With HSE06, we obtain for La4CoBi2 (100) in No. 139 (12.4 Å thick film) a workfunction of 2.9 eV.
With PBEsol, we obtain for MgLa3Al2 (110) in No. 123 (7.9 Å thick film) a workfunction of 3.2 eV.
With vdW-DF2, we obtain for Hf5NbRh4 (110) in No. 123 (9.3 Å thick film) a workfunction of 4.3 eV.
With MS-B86bl, we obtain for the (100) surface of Sc2Ru3In in Cmmm (8.8 Å film) a workfunction of 4.2 eV.
Calculations on the (001) surface of MnAl2Ge in Cmcm (11.8 Å film) with r²SCAN (remark: doubtful) yield a workfunction of 3.4 eV.
Calculations on Mg6Pt2Ag (10-11) in No. 164 (10.8 Å thick film) with r²SCAN yield a workfunction of 3.7 eV.
Calculations on PdAu3Sn6 (001) in No. 14 (19.2 Å thick film) with BEEF-vdW (remark: doubtful: the cells may differ in a second way, such as a distortion that only some of them made, so their differences needn't come from the stated change) yield a workfunction of 4.3 eV.
With r2SCAN+rVV10, we obtain for a (100) film of RuB2 (about 10 Å thick) a workfunction of 5.1 eV.
Calculations on the (10-10) surface of LaAg3Sb2 in P-3m1 (16.0 Å film) with PBEsol+D3 yield a workfunction of 4.1 eV.
With PBEsol, we obtain for the (0001) surface of Co2Sn3 in P63/mmc (12.6 Å film) a workfunction of 4.2 eV.
With PBEsol, we obtain for Ni3AuSb8 (0001) in No. 148 (7.3 Å thick film) a workfunction of 4.6 eV.
Calculations on the (110) surface of LaIr2Al3 in Cmcm (18.5 Å film) with PBEsol yield a workfunction of 3.4 eV.